compound  space group  system  functional  remark  result  experiment
bcc iron  Im-3m, #229  +1.2% uniaxial deformation along [001]  DFT-PBEsol  -  net magnetization 2.11 μ_B/atom  unstrained Fe (Im-3m): saturation moment per atom 2.22 μB (ground state)
BiSb3Se4Te2  -  isolated sheet, in-plane strain: +1.6%, biaxial  DFT-PBEsol  -  ionisation energy 5.71 eV  -
TaWSi4  Cmmm  -2.25% uniaxial strain along [001]  DFT-PBEsol  -  DOS near EF (about ±0.2 eV) 0.242 states/eV per atom; E(ε) − E(0) 9.985 meV per atom; uniaxial stress σ (positive in tension) -10.25 GPa  -
In3As2Sb  I-4m2, #119  -  DFT (LDA)  -  K0 54 GPa  -
Mg2Mn3O8  C2/m, #12  -  DFT-PBEsol  -  net magnetization 0.69 μ_B/atom  -
Nb2CrSi6  C222, #21  -  DFT-r2SCAN  -  heat of formation -0.37 eV per atom  -
In2Al2As2SbP  Pm, #6  under biaxial strain of +2% in the (100) plane  DFT-PBE  -  E(ε) − E(0) 5.407 meV per atom; average in-plane normal stress (+ tensile, − compressive) 1.567 GPa  -
Ti3VO8  C2/m, #12  under biaxial strain of +1.5% in the (100) plane  DFT-PBEsol  -  volume per atom 10.3 Å³ per atom  -
TiNbGe2  Cmmm, #65  [010], [001] shear strain component = +1.2%  PET-OMat-S (machine-learned potential)  -  E(ε) − E(0) 0.201 meV per atom; shearing stress 0.258 GPa  -
MoPdGe  P4/nmm  -  WC  -  DOS near EF (about ±0.2 eV) 0.632 states/eV per atom  -
Ge5SiN8  F-43m, #216  -  GLLB-SC  doubtful  reciprocal of the direction-averaged inverse hole effective mass 0.807 m_e  -
In2CO  P-6m2, #187  -  SevenNet-l3i5 (machine-learned potential)  -  heat of formation -0.19 eV per atom  -